Crystal, Method, Remark, Result
Ba/3C-SiC (100) contact, DFT (r2SCAN), -, interface energy 1.46 J m-2
a-YO0.91N0.39/InP interface, DFT (r2SCAN), a learned potential made the glass; this method failed its lab check, gate dielectric density 4.781 g/cm^3; relative permittivity of the insulating film at optical frequencies 4.551